With one-shot HSE06 on r2SCAN+rVV10 orbitals and geometries, we obtain for a free-standing ZrO2 slab (parent phase: polar orthorhombic Pca21, orientation: (011), cation layers: 8) (polar axis along c, under -1.5% biaxial strain, clean surfaces) (remark: not checked against measurements; includes the effect of the field from its faces' net charge; it may have no barrier to the lower form; only metastable) an excess energy per surface area (mean of both faces, relative to the equally strained crystal) of 1.718 J/m² and an energy relative to the bulk monoclinic (P21/c) phase without strain of 569.0 meV per cation.
Calculations on the reaction Zr(acnac)* + F* + Hacnac(g) → Zr(acnac)2* + HF(g) (acnac = 4-iminopent-2-en-2-olate) at the added Zr atom (originally bonded to 6 F) on β-ZrF4(100) decorated with a single ZrF4 unit (1.54 nm^2 surface supercell) with RPBE//r2SCAN+rVV10 (remark: not checked against measurements) yield a reaction energy of the ligand's uptake of 0.15 eV.
Calculations on gaseous Si(OMe)3(StBu) (name: (tert-butanethiolato)trimethoxysilane) with binary-encounter-Bethe (BEB) theory on Hartree-Fock orbitals with an ωB97M-V threshold (remark: this method missed its lab check) yield a peak total electron-impact ionization cross section of 28.7 Å².
With r2SCAN+rVV10, we obtain for the reaction O-H* + SiH3(NiPr2) → O-SiH3* + HNiPr2 (first ligand exchange) on hydroxylated monoclinic HfO2(-111), with 2.3 terminal OH and 2.3 bridging OH per nm² (1.31 nm² cell) a zero-point correction to the adsorption energy before reaction of 0.02 eV and a zero-point correction to the reaction energy (from the separated reactants to the separated products) of 0.04 eV.
Calculations on oxygen interstitial at a 71° mixed dislocation with Burgers vector b = 1/2⟨111⟩ in Ta (Im-3m, no. 229) (b = 1/2⟨111⟩, line direction ⟨111⟩, slip plane (110), defect spacing of 8.5 Å along the line) with r2SCAN on PBEsol geometries (remark: this method missed its lab check) yield a binding energy to the dislocation (positive if they attract) of 0.21 eV.
Calculations on the reaction Rh(Me-amd)(CO)2* → Rh(CO)2* + Me-amd* on Rh(111) precovered with 10.2 Si per nm² (1.57 nm² cell, Me-amd: N,N'-dimethylacetamidinate) with harmonic transition-state theory on optB88-vdW//rev-vdW-DF2 (remark: the same calculation in rev-vdW-DF2 missed its lab check on clean surfaces' barriers; the surface itself rearranges; may be too fast, as any rise to the separated fragments isn't counted) yield a log10 of the forward rate constant in s⁻¹ (200 °C) of 12.0, a log10 of the forward rate constant in s⁻¹ (300 °C) of 12.1, a log10 of the forward rate constant in s⁻¹ (400 °C) of 12.2 and a log10 of the reaction probability per collision from the gas (300 °C) of 0.0.
Calculations on an added Mn atom in a-HfO2 (q = +2, midgap Fermi level, mean over the most stable site in each supercell) with PBEsol on r2SCAN geometries (remark: not checked against measurements; a learned potential made the glass; the glass settled further in some cells; this method may prefer other sites) yield a solution energy (against bulk Mn) of 0.14 eV and a solution energy (against a free Mn atom) of -4.41 eV.
Calculations on grain boundary diffusion of Mn along the Σ7 (321)[-111] symmetric tilt boundary in fcc Cu with RPBE (remark: the same calculation in r2SCAN missed its lab check) yield an activation energy including any defect formation (along [-111]) of 1.14 eV, an activation energy including any defect formation (along [1-45]) of 1.14 eV, an activation energy in the easiest direction minus the bulk's of -0.50 eV and an activation energy in the easiest direction minus the bulk's, plus the segregation energy of -0.74 eV.
With r2SCAN, we obtain for a N-on-O substitution in ZrSiO4 (I41/amd, no. 141) (spin-polarized, total moment 1 μB at charge state +2 and 0 μB at charge state +1, not the lowest-energy structure but a metastable one at charge state +1) (remark: one charge is never the lowest (negative U); the same atoms are lower as another defect; this method missed its lab check) a transition level above valence band (+2/+1) of 0.67 eV and a transition level below conduction band (+2/+1) of 4.56 eV.
Calculations on an O atom (bonded to 1 In, 1 Ga and 1 Zn; 3.52 Å from the defect) at interstitial H (charge +1; as a hydroxyl; nearest metals Zn at 2.5 Å, Zn at 2.5 Å, Zn at 2.6 Å, Ga at 3.1 Å and In at 3.6 Å) in a-In–Ga–Zn–O with cation ratio In:Ga:Zn = 1:3:6 with r2SCAN (remark: such values missed their lab check; a learned potential made the glass; includes a lasting rearrangement of the glass) yield a quadrupole coupling C_Q of ¹⁷O of 5.22 MHz and a field-gradient asymmetry η of 0.31.
Calculations on Rh_i migration in MoP (P-6m2, no. 187) with optB86b-vdW on r2SCAN geometries (remark: not checked against measurements) yield a migration barrier (along [001]) of 1.79 eV, a migration barrier (in all three dimensions) of 2.26 eV and a solution energy at the highest saddle (against bulk Rh) of 6.35 eV.
With optB88-vdW//rev-vdW-DF2, we obtain for the loss of one H atom from adsorbed SiH2(CH3)2 to the Ni(111) surface, leaving SiH(CH3)2* and H* (remark: the same calculation in rev-vdW-DF2 missed its lab check; it probably has a faster way to split; no saddle was found on the path) an energy of the proposed path's top above the adsorbed reactant of 0.00 eV and an energy of the proposed path's top relative to the gas-phase reactant of -0.41 eV.
With LAK on r2SCAN geometries, we obtain for an O atom (neighbours Ga at 1.90 Å (which has 4 O), In at 2.08 Å (5 O), In at 2.19 Å (6 O); 2.47 Å from the defect) at interstitial H (charge -1; as H on metal; nearest metals Zn at 1.6 Å, Ga at 1.8 Å, In at 3.1 Å, In at 3.3 Å and In at 3.3 Å) in a-In–Ga–Zn–O with cation ratio In:Ga:Zn = 3:1:1 (remark: such values missed their lab check; a learned potential made the glass; usually not the lowest form at this charge) a quadrupole coupling C_Q of ¹⁷O of 4.54 MHz and a field-gradient asymmetry η of 0.52.
Calculations on a Ga atom (bonded to 5 O; 3.09 Å from the defect) at an O vacancy with one H 4.2 Å away (charge -1; as H on metal; the missing O was bonded to 2 In and 1 Zn; the metals nearest to the vacant site are In at 1.6 Å, In at 1.8 Å, Zn at 2.2 Å, Zn at 2.6 Å and In at 3.4 Å) in amorphous InGaZnO4 of low density (5.24 g/cm³) with r2SCAN (remark: not checked against measurements; a learned potential made the glass; metals trap two of the electrons, and in HSE06 such forms are almost never as stable as charge +1; without the cell's charged background, about 0.2 eV higher per unit of positive charge; with the core hole its sign may differ) yield an initial-state Ga 1s binding-energy shift (relative to its element's mean in the defect-free film) of -0.29 eV and an initial-state Ga 1s binding-energy shift (relative to the same atom without the defect) of 0.28 eV.
With r2SCAN+rVV10, we obtain for a loss peak (mostly the O-H stretch of OH bonded to Hf and Si) in the infrared difference spectrum (after less before, reacting groups only, field normal to the surface, 20 cm-1 line width) of the step O-Hf(OMe)3* + H2S → O-Hf(OMe)2(SH)* + MeOH (earlier: Hf(OMe)4 monomer binds at O-H and loses OMe as MeOH) on (101) surface of α-cristobalite SiO2 with 4.9 Q³ silanols/nm² (supercell cross-section 1.6 nm²) (remark: such values missed their lab check in r2SCAN+rVV10; the product may have lower forms) a harmonic wavenumber of 3684 cm-1.
Calculations on an ordered monolayer of the amine C10H6F17N (R-NH2 → RNH2*, R = 1H,1H,2H,2H-perfluorodecyl) on bare rutile GeO2(110) (2.8 molecules per nm², 1 per cell) with rev-vdW-DF2 (remark: this kind of calculation missed its lab check; sensitive to the slab's thickness) yield a monolayer thickness (from the uncoated surface's top atom to the molecules', not counting H) of 10.6 Å.